Computed values

| Crystal | Case | Method | Remark | Result |
|---|---|---|---|---|
| surface reaction Rh(CH3NC(CH3)NCH2)_ads → Rh_ads + CH3NC(CH3)NCH2_ads on Rh(111) | - | rev-vdW-DF2 | - | Rh-N bond length in the transition state (breaking bond) 2.91 angstrom; magnitude of the imaginary vibrational wavenumber at the saddle point, slab kept rigid 63 cm⁻¹; net Bader charge on the adsorbate in the activated complex -0.39 e; zero-point vibrational energy correction to the forward reaction barrier -0.01 eV |
| reaction Rh(Me-amd)* + H* → Rh* + HMe-amd* on Al/Rh-terminated RhAl(110) | HMe-amd: N,N'-dimethylacetamidine, Me-amd: N,N'-dimethylacetamidinate | rev-vdW-DF2 | the saddle is only one stage's, and another may be higher; a lower path, on which other bonds change too, may exist; DFT didn't follow the whole path | Rh-N bond length in the transition state (breaking bond) 2.16 angstrom; forming N-H bond distance at the TS 1.51 angstrom; magnitude of the imaginary vibrational wavenumber at the saddle point, slab kept rigid 750 cm⁻¹; net Bader charge on the adsorbate in the activated complex -1.03 e; zero-point vibrational energy correction to the forward reaction barrier -0.03 eV |